Computed values

InGaZnO₄ in the amorphous state, O atom (neighbours In at 2.08 Å (which has 5 O), In at 2.12 Å (4 O), In at 2.38 Å (4 O); H at 2.25 Å; 2.16 Å from the defect) at an O vacancy holding one H (charge -1; as H on metal; the missing O was bonded to 3 In and 1 Ga; nearest metals In at 1.6 Å, In at 1.8 Å, In at 2.2 Å, Zn at 3.5 Å and Ga at 3.6 Å) / LAK ΔSCF on r2SCAN geometries (remark: not checked against measurements; a learned potential made the glass; metals trap two of the electrons, and in HSE06 such forms are almost never as stable as charge +1; without the cell's charged background, about 0.2 eV higher per unit of positive charge) / O 1s binding energy relative to the average for oxygen in the defect-free film: -1.27 eV